Computed values

r²SCAN ΔSCF on r²SCAN+rVV10 geometries gives a surface Ru atom (bonded to H and 9 Ru; level with the adsorbate-free surface's top heavy atom; one of 2 alike) beside the adsorbed product of the step NH3 → NH2* + H* (NH3 dissociates at a bond to H) on bare Ru(0001) (coverage 0.99 per nm²) (remark: the product may have lower forms) a core-level Ru 3d5/2 binding energy (from the Fermi level, calibrated to one measured line) of 279.66 eV, a core-level Ru 3d5/2 binding-energy shift (relative to the substrate's own line) of -0.34 eV, an initial-state part of the Ru 3d5/2 shift (relative to the substrate's own line) of -0.26 eV and a final-state (screening) part of the Ru 3d5/2 shift (relative to the substrate's own line) of -0.08 eV.
r²SCAN ΔSCF on r²SCAN+rVV10 geometries gives a surface Ru atom (bonded to H, 6 Al and 4 Ru; 0.1 Å above the adsorbate-free surface's top heavy atom) beside reacted EtSH (split into C2H5S (on Ru) and H (on Ru)) on bare RuAl (110) substrate (adsorption density 1.00 nm⁻²) (remark: its lab check passed, but had no case like this; its calibration, in a metal, may not carry over; other products may be lower) a core-level Ru 3d5/2 binding energy (from the Fermi level, calibrated to one measured line) of 278.62 eV.